HfSn2S4Se2 (C2/m), 2D sheet, layer count 3
functional: rVV10
ionization energy: 6.17 eV

CuAlTe2, Vac_Al (q = 0) center in a sheet, supercell of 36 atoms
functional: GGA-PBEsol
remark: doubtful
work function Φ: 4.70 eV